Simulation summary

According to PBEsol, Ca2In2O5 [No. 121] has a Debye temperature Θ_D from the average sound velocity of 360.4 K.
At the r²SCAN level, Ge3PbSe2Te2 [No. 8] shows a wavenumber of the lowest-lying optical phonon at the Brillouin zone centre (negative if imaginary) of 47.26 1/cm.
At the r2SCAN+D3(BJ) level, Br3H2I2In [No. 1] shows a crystal density of 3.942 g/cm3, an average nearest-neighbour interatomic distance of 1.992 Å, a cell length a of 5.720 Å, a b-axis length of 7.130 Å, a unit-cell parameter c of 7.358 Å and a mean nearest-neighbor distance d_NN(I) of 1.868 Å.
According to PBEsol, AuKSe2Zn [No. 67] has an electron effective mass m* of 0.30 m_e.
According to HSE06, Nb2Pd [No. 69] (biaxially strained by -0.5% in the (100) plane) has a mean atomic volume of 17 A^3/atom.
According to r²SCAN, CoGaHfRu [No. 216] has a ΔH_f of -0.5 eV atom⁻¹.
According to PBEsol, CsRbLiInH6 [P3m1] (-0.8% biaxial strain in the (0001) plane) has a wavenumber of the lowest-lying optical phonon at the Brillouin zone centre (negative if imaginary) of 46.34 1/cm, a mean clamped-ion dielectric constant of 3.813, a long-wavelength index of refraction (isotropic average) of 1.953 and a birefringence (n_e − n_o) of 0.080.
At the PBEsol+SOC level, NiPt4 [No. 12] shows a calculated band gap of 0.0 eV.
According to r²SCAN, Al3Co2Ru [No. 123] has a mean atomic volume of 12 A^3/atom.
At the PBEsol level, ordered Mg0.5Zn0.5O [No. 115] (remark: without LO-TO splitting) shows a highest phonon wavenumber at q = 0 (without LO–TO splitting) of 537 1/cm.
According to PBEsol+D3(BJ), As2In3Sb [No. 119] has a mean atomic volume of 29 A^3/atom.
According to PBEsol, CdNa2S4Sn [No. 82] (under +3.38% shear between [110] and [001]) has a wavenumber of the lowest-lying optical phonon at the Brillouin zone centre (negative if imaginary) of 67.28 1/cm, a mean clamped-ion dielectric constant of 4.639 and a long-wavelength index of refraction (isotropic average) of 2.154.
At the rVV10 level, Cu2O6SiSn [No. 25] (remark: not the ground state) shows a ΔH_f of -1.5 eV atom⁻¹.
At the PBEsol level, CoNi7 [Fm-3m] shows a spin polarization around the Fermi energy of -80.22 %, a modulus of rigidity (Hill average) of 114.4 GPa, an E_Hill of 295.4 GPa, a second-order elastic constant C11 of 331.0 GPa, a second-order elastic constant C12 of 187.6 GPa and a second-order elastic constant C44 of 156.6 GPa.
At the PBEsol level, KRuSe2 [No. 160] shows a density of states within about 0.2 eV of the Fermi energy of 0.940 states/eV per atom, a Fermi-surface average of v_F of 2.041 10⁵ m/s, a modulus of rigidity (Hill average) of 25.66 GPa, an E_Hill of 67.17 GPa, a second-order elastic constant C11 of 103.5 GPa and a second-order elastic constant C12 of 55.58 GPa.
At the PBEsol level, AlCTaZr [No. 164] shows a density of states within about 0.2 eV of the Fermi energy of 0.331 states/eV per atom, a modulus of rigidity (Hill average) of 112.3 GPa, an E_Hill of 273.4 GPa, a relative energy vs. the P63mc polymorph of 38.29 meV/atom, a ν_H of 0.218 and an aggregate compressional wave velocity V_P of 6.104 km s⁻¹.
At the optB86b-vdW level, ZrSn2S2Se4 [C2/m] (remark: doubtful: the gap is so narrow that the bands may be inverted) shows a direction-averaged hole mass m_h (harmonic mean) of 0.354 m_e.
At the HSE06 level, Fe5Ge [No. 164] shows an isotropic aggregate V_S of 2.911 km s⁻¹ and a Debye temperature Θ_D from the average sound velocity of 416.8 K.
At the HSE06 level, MnNbO6V [No. 1] shows a ΔH_f of -2.5 eV atom⁻¹.
According to r2SCAN+D3(BJ), Al2B3N5 [I-4m2] (at 2 GPa) has an ε_s of 9.
According to PET-OMat-S (machine-learned potential), Al5As4Bi3In2 [No. 160] has a bulk elastic modulus of 46 GPa.
At the r2SCAN-L level, CMgTi2 [No. 194] shows a density of states within about 0.2 eV of the Fermi energy of 0.742 states/eV per atom.
At the WC level, CoZn3 [No. 139] (lattice fixed to that of CoPt3) shows a net magnetic moment μ of 0.2 Bohr magnetons per atom.
According to PET-OMat-S (machine-learned potential), AsGePZn [No. 160] has a wavenumber of the lowest-lying optical phonon at the Brillouin zone centre (negative if imaginary) of 63.42 1/cm.